First-principles data

When an O atom (bonded to 2 Ga and 2 Zn; 2.69 Å from the defect) at interstitial H (charge +1; as a hydroxyl; nearest metals Zn at 2.5 Å, In at 2.5 Å, Ga at 2.5 Å, Zn at 2.6 Å and In at 2.7 Å) in In-Ga-Zn oxide (amorphous, 1:3:2 metal atomic ratio) is calculated with HSE06 on r2SCAN geometries (remark: such values missed their lab check; a learned potential made the glass), the C_Q(¹⁷O) is -1.86 MHz.